| crystal | space group | system | method | theoretical band gap [eV] |
|---|---|---|---|---|
| ordered Ga₀.₅Al₀.₅N | P3m1 | +1.5% equibiaxial strain in (0001) | B3LYP | 4.41 |